Simulation summary

formula; space group; case; theory; remark; result
one B atom on free-standing monolayer h-BN with a divacancy; -; -; r2SCAN+rVV10; "r2SCAN+rVV10 missed the one such barrier measured; only between two bound sites, not for getting free; leaving the opening costs more; changing places with one of the sheet's atoms may be far easier"; sheet-crossing barrier E_b referenced to the landing site 0.01 eV
hydroxylated anatase TiO2(001) at a terminal OH coverage of 4.7 nm⁻²; -; "C atom (in C11H24HfN3; bonded to 3 H and N; one of 6 alike) of reacted HfCp(NMe2)3 (turned into C11H24HfN3 (with H from the slab, on O)), adsorption density 0.78 nm⁻²"; r2SCAN on r2SCAN+rVV10 geometries; "the real surface's full reconstruction is left out; other products may be lower"; "ground-state q_Bader(C) 0.46 e; C Bader charge (core-hole state, incl. hole charge) -0.75 e; adsorbate Bader electron gain in the core-hole state (overstates charge transfer) 0.10; spread of initial-state C 1s binding-energy shifts over like sites (maximum minus minimum) 0.60 eV"
TiAlN2; I41/amd; migration of the Si interstitial, ordered phase of the alloy; HSE06 on r2SCAN geometries; "not checked against measurements; a lower, disordered structure isn't counted; a hybrid on so coarse a k-mesh is unreliable in a metal"; migration energy along [100] 1.46 eV
zinc-blende BN; -; F at the N position (FN), neutral, defect concentration 1 × 10²⁰ cm⁻³; PBEsol (partly with r2SCAN force constants) + T-matrix and Boltzmann transport; "the same calculation in r2SCAN missed its lab check; from a small supercell, whose images affect the defect strongly; rough, as a distortion around the defect is nearly unstable"; "LTC at 300 K with a 20 nm boundary MFP 56.9 W/m-K; LTC at 300 K with a 100 nm boundary MFP 139 W/m-K; LTC at 300 K with a 1000 nm boundary MFP 252 W/m-K"
a-Si:H with 10 at.% H (H12Si108 model); -; one NH3 molecule, at one cell's bottleneck, in a ring of 10 Si atoms, centred 1.32 Å from the nearest atom of the undisturbed glass, closest contact H to H 1.62 Å, at the transition state; r2SCAN+rVV10; "a learned potential made the glass; for the intact gas, which may also react with the glass; a lower path may be missing"; "7th highest harmonic frequency from the guest-only partial Hessian 700 cm-1; 8th highest harmonic frequency from the guest-only partial Hessian 450 cm-1; 9th highest harmonic frequency from the guest-only partial Hessian 380 cm-1; 10th highest harmonic frequency from the guest-only partial Hessian 350 cm-1; 11th highest harmonic frequency from the guest-only partial Hessian 310 cm-1"
vacuum-separated ZrO2 (110) slab containing 8 cation planes and constructed from the non-centrosymmetric orthorhombic structure (space group Pca2_1); -; P ∥ c, 3 × (O → 2 F) per face, 37 Å² cell; r2SCAN+rVV10; "not checked against measurements; it may have no barrier to the lower form; only metastable"; "polar displacement in the middle of the film as a fraction of the bulk value, along the bulk displacement direction 77 %; abs. IP polar displacement, cations vs. anions, film center 0.223 Å; size of the out-of-plane polar shift between the cation and anion sublattices in the middle of the film 0.005 Å"
H-saturated Si(100)-2×1 (two H per dimer, one on each Si); -; reaction Si-H* + ZrCl4 → Si-Cl* + ZrHCl3 (ligand's swap with surface hydrogen), simulation cell of area 1.18 nm²; rev-vdW-DF2//r2SCAN+rVV10; not checked against measurements; "energy barrier relative to the adsorbed reactants 1.06 eV; transition-state energy relative to the separated reactants 0.59 eV; backward activation energy from the adsorbed product complex 0.16 eV; effective barrier with desorption included (largest climb from any state to a later one along the reaction path) 1.63 eV"
Ag_Ta in TaSi2(10-12) (Si-terminated, site depth 4.2 Å); -; -; rev-vdW-DF2; this method missed its lab check on pure metals; Ag_Ta defect formation energy with chemical potentials from solid Ag and solid Ta 3.64 eV
substitutional F at the O site in amorphous InGaZnO4 quenched at 270 K/ps; -; O site, original bond lengths Ga–O 1.87 Å, Zn–O 2.03 and 2.05 Å, In–O 2.26 Å; DD-PBE0; "a learned potential made the glass; not checked against measurements; one site in one model; includes a lasting rearrangement of the glass"; "reaction energy for filling the oxygen vacancy with ½F2 (charge state 0 → +1, Fermi level at the CBM, negative if favorable) -4.06 eV; reaction energy for filling the oxygen vacancy with ½F2 (charge state +2 → +1, Fermi level at the CBM, negative if favorable) -4.40 eV"
aqueous cleavage of the Si-Si bond of Si(OH)-Si at a corner of a ten-atom cage cut from silicon and capped with H, as on a (111) face (a cluster model of silicon) by water; -; 3 additional explicit water molecules, pure water, associative mechanism; ωB97M-V/SMD//B3LYP-D4; this method missed its lab check; "electronic part (gas phase) of the Gibbs activation barrier at 25 °C 82.4 kJ/mol; implicit solvation contribution to the free energy barrier at 25 °C -27.2 kJ/mol; ΔZPVE term in ΔG‡ (25 °C) 0.9 kJ/mol; finite-temperature enthalpy correction to the Gibbs free energy barrier (without ZPVE) at 25 °C -0.7 kJ/mol; −TΔS contribution to ΔG‡ at 25 °C 47.0 kJ/mol"
CsCl-type RuAl(110) exposed to 4.0 chlorine atoms per nm², deposited randomly, post-deposition annealed; -; averaged over 2 configurations, surface cell area 101 Å²; PBEsol + Boltzmann transport; the same calculation in r2SCAN missed its lab check on pure metals; "1 - p (0 for a specular surface) 0.591; excess resistivity × film thickness per surface, thick-film limit, mean over current directions 6.42 μΩ cm nm; thickness-normalised excess resistivity Δρ·d for one surface of a thick film, current in the [001] direction 3.34 μΩ cm nm; thickness-normalised excess resistivity Δρ·d for one surface of a thick film, current in the [1-10] direction 9.50 μΩ cm nm"
3C-SiC (F-43m) containing 1.5×10²¹ cm⁻³ of substitutional Bi_Si (3.12% of the Si sublattice); -; periodic charge-neutral doping, pristine r2SCAN lattice constants, SOC not included; LAK on r2SCAN geometries; not checked against measurements; number of free electrons donated by each dopant atom 1
Pt; Fm-3m; in shear on (111) along [1-10], other stresses relaxed; r2SCAN; a lower, probably false magnetic state was set aside; "strain perpendicular to the slip plane at a shear strain of 1.4% 0.1 %; strain perpendicular to the slip plane at a shear strain of 2.4% 0.3 %; strain perpendicular to the slip plane at a shear strain of 3% 0.4 %; strain perpendicular to the slip plane at a shear strain of 3.5% 0.5 %; strain perpendicular to the slip plane at a shear strain of 4.4% 0.8 %; strain perpendicular to the slip plane at a shear strain of 5.2% 1.1 %"
gas-phase dissociative ionization e⁻ + GaMe(iPr) → Ga(iPr) + CH3⁺ + 2 e⁻; -; -; CCSD(T)//ωB97X-D3(BJ); not checked against measurements; thermodynamic energy threshold E_thr at 0 K 11.23 eV
monolayer MoS2 with 1.4 × 10¹⁴ cm⁻² of adsorbed fluorine; -; reaction HF(g) → F(surface) + 1/2 H2(g), cell area 1.40 nm²; r2SCAN+rVV10; not checked against measurements; avg. reaction energy, zero to current coverage 1.87 eV
Sn atom occupying an Ru site in amorphous Ru37Ta37N26; -; averaged over the different sites; PBEsol on r2SCAN geometries; "not checked against measurements; a learned potential made the glass; only 1 site gave a value; sites were chosen for an easy hop of the host's atom"; E_b(solute–V_Ru), neighbouring pair, positive for attraction -0.26 eV
an adlayer of dmpd on Ru(0001); -; 1.02 nm² cell, dmpd: 2,4-dimethylpentadienyl; rev-vdW-DF2; not checked against measurements; "ΔE_f per adsorbate at 1.0 nm^-2 vs. CH4(g) and H2(g), mean 3.94 eV; ΔE_f per adsorbate at 2.0 nm^-2 vs. CH4(g) and H2(g), mean 4.38 eV; ΔE_f per adsorbate at 2.9 nm^-2 vs. CH4(g) and H2(g), mean 5.19 eV; ΔE_f per adsorbate at 3.9 nm^-2 vs. CH4(g) and H2(g), mean 5.71 eV"
gaseous GaH(OMe); -; name: hydrido(methoxo)gallium; ωB97M-V//ωB97X-D3(BJ); -; "Ga 4p character of the vertically ionized orbital 34 %; Ga 4s character of the vertically ionized orbital 29 %; H 1s character of the vertically ionized orbital 16 %; O 2p character of the vertically ionized orbital 14 %; share of the vertical-ionization hole orbital not accounted for by the isolated atoms' occupied shells 7 %; RMS radius of the vertically ionized orbital 1.8 Å"
zb-Al0.75Sc0.25N:Ca,Zr with Ca on 2.08% and Zr on 2.08% of cation sites; -; 0 GPa, Al34Sc12ZrCaN48 quasirandom supercell, single configuration; r2SCAN+rVV10; not checked against measurements; unit-cell edge length a 4.521 Å
gas-phase reaction between MoBr4 and atomic H yielding MoBr3 and HBr by abstraction; -; -; transition-state theory with Eckart tunneling on PBE0-D3(BJ)//ωB97X-D3(BJ); not checked against measurements; "log₁₀ of the second-order rate constant (cm³ molecule⁻¹ s⁻¹) in the infinite-pressure limit at 100 °C -10.6; log₁₀ of the second-order rate constant (cm³ molecule⁻¹ s⁻¹) in the infinite-pressure limit at 200 °C -10.4; log₁₀ of the second-order rate constant (cm³ molecule⁻¹ s⁻¹) in the infinite-pressure limit at 300 °C -10.3; log₁₀ of the second-order rate constant (cm³ molecule⁻¹ s⁻¹) in the infinite-pressure limit at 400 °C -10.2"
star-C4 adsorbed on Ni-terminated δ-Ni2Si(100) (axes b < a < c); -; star-C4: three bare carbon atoms around a fourth; RPBE//rev-vdW-DF2; "the same calculation in rev-vdW-DF2 missed its lab check; the surface itself rearranges"; ΔE_form (ref. CH4(g) and H2(g)) 10.19 eV
beta-Si3N4; -; Pb at the Si position (PbSi), charge -2, atom: N with 2 Si at 1.67 Å and 1 Pb at 2.23 Å, 2.0 Å from the defect; r2SCAN; -; "N Bader charge q (ground state) -2.12 e; Bader charge difference Δq of N (defective minus pristine crystal) 0.19 e"
polar orthorhombic (Pca21) HfO2 with Zr on 25% of the cation sites, with the dopants filling adjacent cation planes in turn, normal to the polar phase's c axis; -; stress-free, Hf24Zr8O64 cell, uniform polarization reversal through the tetragonal structure; HSE06 on r2SCAN+rVV10 geometries; not checked against measurements; activation barrier for ferroelectric switching 70.1 meV per formula unit
α-quartz SiO2; -; Ir at the Si position (IrSi), total spin moment of 2 μB in the -1 charge state and 1 μB in the -2 charge state; HSE06; -; "(-2/-1) level relative to the valence band maximum 6.45 eV; (-2/-1) level's depth below the conduction band minimum 1.37 eV"